First-principles data

When YCo2Al5 in Immm, no. 71 is calculated with r²SCAN, the D(E_F) is 0.54 per eV per atom. When Cu3NbTe2S2 in Cmm2, no. 35 is calculated with r2SCAN shifted to the HSE06 gap, the long-wavelength index of refraction is 2.85, the high-frequency dielectric constant ε_∞ is 8.11, the refractive index at 589 nm is 3.30, the optical birefringence (λ → ∞) is 0.223, the optical birefringence at 589 nm is 0.393 and the absorption threshold for vertical transitions at α = 1 μm⁻¹ is 2.39 eV.